Simulation summary

With DFT (r2SCAN), we obtain for SrZnHgAl2 (space group No. 63) a heat of formation of -0.36 eV atom⁻¹.
With SevenNet-l3i5 (machine-learned potential), we obtain for Ca2AsF (space group No. 59) a heat of formation of -2.19 eV atom⁻¹.
With SevenNet-l3i5 (machine-learned potential), we obtain for Ga7N2P5 (space group No. 160) a heat of formation of -0.26 eV atom⁻¹.
Calculations on Mg2Zn4S5Se (space group Pmm2) with BEEF-vdW yield a heat of formation of -0.82 eV atom⁻¹.
Calculations on K4SnPbSe2Te2 (space group No. 6) with PET-OMat-S+D3(BJ) (machine-learned potential) yield a heat of formation of -0.83 eV atom⁻¹.
With DFT-PBEsol, we obtain for Ag2AsS3 (space group No. 44) a heat of formation of -0.09 eV atom⁻¹.
Calculations on K2NaLuF6 (space group No. 87) with DFT (r2SCAN) yield a heat of formation of -3.57 eV atom⁻¹.
With RPA@r2SCAN, we obtain for ZrRhPdAl (space group No. 216) a heat of formation of -0.88 eV atom⁻¹.
Calculations on Na2Rb2SSe (space group No. 99) with hybrid DFT (HSE06) yield a heat of formation of -0.88 eV atom⁻¹.
Calculations on Ca5MgLa4 (space group No. 10) with DFT-PBEsol yield a heat of formation of 0.03 eV atom⁻¹.
Calculations on Ba2NaO3 (space group No. 71) with DFT (r2SCAN) yield a heat of formation of -2.07 eV atom⁻¹.
Calculations on Ti4TaPd3 (space group No. 123) with DFT (LDA) (remark: doubtful: it includes the strain energy of another functional's geometry) yield a heat of formation of -0.40 eV atom⁻¹.
Calculations on RbAlC2O6 (space group No. 148) with r2SCAN+D3(BJ) yield a heat of formation of -2.12 eV atom⁻¹.
With r2SCAN+rVV10, we obtain for BaPd2Al (space group No. 59) (remark: doubtful: it includes the strain energy of another functional's geometry) a heat of formation of -0.75 eV atom⁻¹.
With PET-OMat-S (machine-learned potential), we obtain for PtAu2Zn (space group No. 99) a heat of formation of -0.22 eV atom⁻¹.
Calculations on Hf2Zr2CN3 (space group No. 65) with hybrid DFT (HSE06) (remark: doubtful: it includes the strain energy of another functional's geometry) yield a heat of formation of -1.67 eV atom⁻¹.